Computed values

ZnCo<sub>9</sub>V<sub>2</sub> [P4/mmm, #123]
functional: DFT-r2SCAN
total magnetic moment per atom: 0.7 Bohr magnetons per atom

GaTi<sub>6</sub>Ge [P-6m2, #187]
functional: DFT-r2SCAN
total magnetic moment per atom: 0.0 Bohr magnetons per atom

MnV<sub>2</sub>Ti<sub>2</sub> [I4/mmm, #139]
functional: DFT-r2SCAN
total magnetic moment per atom: 0.0 Bohr magnetons per atom

CuPdPt2O6 [Cmmm]
functional: DFT-r2SCAN
total magnetic moment per atom: 0.0 Bohr magnetons per atom

CrNbB<sub>4</sub> [P6/mmm, #191]
functional: DFT-r2SCAN
total magnetic moment per atom: 0.0 Bohr magnetons per atom

Ni<sub>5</sub>ZrO<sub>10</sub>B<sub>2</sub> [Pmc2<sub>1</sub>, #26]
functional: r²SCAN+U
total magnetic moment per atom: 0.1 Bohr magnetons per atom

Al<sub>2</sub>La<sub>6</sub>Ge [P-62m, #189]
functional: DFT-r2SCAN
total magnetic moment per atom: 0.4 Bohr magnetons per atom

GaMnCuS<sub>4</sub> [P4<sub>1</sub>22, #91]
functional: DFT-r2SCAN
total magnetic moment per atom: 0.0 Bohr magnetons per atom

Sr2ZnGaN [P21/m]
functional: DFT-r2SCAN
total magnetic moment per atom: 0.0 Bohr magnetons per atom

RhNi<sub>2</sub>Ti [P4/mmm, #123]
functional: DFT-r2SCAN
total magnetic moment per atom: 0.2 Bohr magnetons per atom

Fe9ZnGe2 [I4/mmm]
functional: DFT-r2SCAN
total magnetic moment per atom: 1.9 Bohr magnetons per atom

CsRbO<sub>2</sub>Cl [Cm, #8]
functional: r²SCAN+rVV10
total magnetic moment per atom: 0.2 Bohr magnetons per atom